Crystal, Symmetry, System, Method, Remark, Result
LaAuCd, P6̄2m, r2SCAN structure, LAK + Boltzmann transport with a constant mean free path, the same calculation in r2SCAN missed its lab check; a component's sign depends on the scattering that is assumed, ordinary Hall coefficient for B ∥ a and ωcτ ≪ 1 at 295 K (RH < 0 for electrons) -0.215 ×10⁻¹⁰ m³/C; ordinary part of the weak-field Hall coefficient at 295 K for H//c (RH < 0 if electron-like) 2.61 ×10⁻¹⁰ m³/C; orientationally averaged weak-field ordinary Hall coefficient at 295 K 0.727 ×10⁻¹⁰ m³/C
RbAu₄In₆, P6̄m2, r2SCAN structure, r²SCAN + Boltzmann transport with a constant mean free path, this method missed its lab check, ordinary Hall coefficient for B ∥ a and ωcτ ≪ 1 at 295 K (RH < 0 for electrons) 2.00 ×10⁻¹⁰ m³/C; ordinary part of the weak-field Hall coefficient at 295 K for H//c (RH < 0 if electron-like) 7.76 ×10⁻¹⁰ m³/C; orientationally averaged weak-field ordinary Hall coefficient at 295 K 3.92 ×10⁻¹⁰ m³/C
Lu₃Cu₃Ga₈, Immm, "r2SCAN structure, axes a < b < c", HSE06 + Boltzmann transport with a constant mean free path, the same calculation in r2SCAN missed its lab check; the mean Hall coefficient's sign depends on the scattering that is assumed, "ordinary Hall coefficient for B ∥ a and ωcτ ≪ 1 at 295 K (RH < 0 for electrons) -2.51 ×10⁻¹⁰ m³/C; ordinary RH at 295 K (H ∥ b, low-field limit, negative if electron-like) -4.58 ×10⁻¹⁰ m³/C; ordinary part of the weak-field Hall coefficient at 295 K for H//c (RH < 0 if electron-like) 2.83 ×10⁻¹⁰ m³/C; orientationally averaged weak-field ordinary Hall coefficient at 295 K -1.42 ×10⁻¹⁰ m³/C"
Hf2Ni3Si4, Cmce, "r2SCAN structure, axes a < c < b", LAK + Boltzmann transport with a constant mean free path, the same calculation in r2SCAN missed its lab check; a component's sign depends on the scattering that is assumed; so anisotropic that a polycrystal's value can lie far from the mean, "ordinary Hall coefficient for B ∥ a and ωcτ ≪ 1 at 295 K (RH < 0 for electrons) 8.84 ×10⁻¹⁰ m³/C; ordinary RH at 295 K (H ∥ b, low-field limit, negative if electron-like) 2.28 ×10⁻¹⁰ m³/C; ordinary part of the weak-field Hall coefficient at 295 K for H//c (RH < 0 if electron-like) -1.62 ×10⁻¹⁰ m³/C; orientationally averaged weak-field ordinary Hall coefficient at 295 K 3.17 ×10⁻¹⁰ m³/C"
Lu2Ni3Si5, Ibam, "r2SCAN structure, axes c < a < b", r²SCAN+SOC + Boltzmann transport with a constant mean free path, the same calculation in r2SCAN missed its lab check, "ordinary Hall coefficient for B ∥ a and ωcτ ≪ 1 at 295 K (RH < 0 for electrons) 6.99 ×10⁻¹⁰ m³/C; ordinary RH at 295 K (H ∥ b, low-field limit, negative if electron-like) 8.12 ×10⁻¹⁰ m³/C; ordinary part of the weak-field Hall coefficient at 295 K for H//c (RH < 0 if electron-like) 9.59 ×10⁻¹⁰ m³/C; orientationally averaged weak-field ordinary Hall coefficient at 295 K 8.23 ×10⁻¹⁰ m³/C"
famatinite-type Cu₃SbSe₄, -, r2SCAN structure, PBEsol + Boltzmann transport with a constant relaxation time, the same calculation in r2SCAN missed its lab check on Hall coefficients for a constant mean free path, ordinary Hall coefficient for B ∥ a and ωcτ ≪ 1 at 295 K (RH < 0 for electrons) 7.07 ×10⁻¹⁰ m³/C; ordinary part of the weak-field Hall coefficient at 295 K for H//c (RH < 0 if electron-like) -2.36 ×10⁻¹⁰ m³/C; orientationally averaged weak-field ordinary Hall coefficient at 295 K 3.93 ×10⁻¹⁰ m³/C
Nb₅Ge₃B, P6₃/mcm, r2SCAN structure, r²SCAN+SOC + Boltzmann transport with a constant mean free path, the same calculation in r2SCAN missed its lab check; a component's sign depends on the scattering that is assumed, ordinary Hall coefficient for B ∥ a and ωcτ ≪ 1 at 295 K (RH < 0 for electrons) -1.44 ×10⁻¹⁰ m³/C; ordinary part of the weak-field Hall coefficient at 295 K for H//c (RH < 0 if electron-like) 2.04 ×10⁻¹⁰ m³/C; orientationally averaged weak-field ordinary Hall coefficient at 295 K -0.279 ×10⁻¹⁰ m³/C
Mg3In, P63/mmc, r2SCAN structure, r²SCAN+SOC + Boltzmann transport with a constant mean free path, the same calculation in r2SCAN missed its lab check; the mean Hall coefficient's sign depends on the scattering that is assumed, ordinary Hall coefficient for B ∥ a and ωcτ ≪ 1 at 295 K (RH < 0 for electrons) -1.17 ×10⁻¹⁰ m³/C; ordinary part of the weak-field Hall coefficient at 295 K for H//c (RH < 0 if electron-like) -2.44 ×10⁻¹⁰ m³/C; orientationally averaged weak-field ordinary Hall coefficient at 295 K -1.59 ×10⁻¹⁰ m³/C
BaPb₃, R3̄m, r2SCAN structure, PBEsol + Boltzmann transport with a constant mean free path, the same calculation in r2SCAN missed its lab check; so anisotropic that a polycrystal's value can lie far from the mean, ordinary Hall coefficient for B ∥ a and ωcτ ≪ 1 at 295 K (RH < 0 for electrons) 5.13 ×10⁻¹⁰ m³/C; ordinary part of the weak-field Hall coefficient at 295 K for H//c (RH < 0 if electron-like) 5.36 ×10⁻¹⁰ m³/C; orientationally averaged weak-field ordinary Hall coefficient at 295 K 5.20 ×10⁻¹⁰ m³/C
ScRh₃C, Pm3̄m, r2SCAN structure, r²SCAN+SOC + Boltzmann transport with a constant relaxation time, "the same calculation in r2SCAN missed its lab check on Hall coefficients for a constant mean free path; its Fermi surface is small, so slight doping could change this greatly", low-field Hall coefficient R0 at T = 295 K 233 ×10⁻¹⁰ m³/C
LuAuGe, P63mc, r2SCAN structure, r²SCAN + Boltzmann transport with a constant relaxation time, this method missed its lab check on Hall coefficients for a constant mean free path; the mean Hall coefficient's sign depends on the scattering that is assumed, ordinary Hall coefficient for B ∥ a and ωcτ ≪ 1 at 295 K (RH < 0 for electrons) 129 ×10⁻¹⁰ m³/C; ordinary part of the weak-field Hall coefficient at 295 K for H//c (RH < 0 if electron-like) 148 ×10⁻¹⁰ m³/C; orientationally averaged weak-field ordinary Hall coefficient at 295 K 135 ×10⁻¹⁰ m³/C
Hf2PdSb3, P-4m2, r2SCAN structure, PBEsol + Boltzmann transport with a constant relaxation time, the same calculation in r2SCAN missed its lab check on Hall coefficients for a constant mean free path; so anisotropic that a polycrystal's value can lie far from the mean, ordinary Hall coefficient for B ∥ a and ωcτ ≪ 1 at 295 K (RH < 0 for electrons) 5.93 ×10⁻¹⁰ m³/C; ordinary part of the weak-field Hall coefficient at 295 K for H//c (RH < 0 if electron-like) -1.24 ×10⁻¹⁰ m³/C; orientationally averaged weak-field ordinary Hall coefficient at 295 K 3.54 ×10⁻¹⁰ m³/C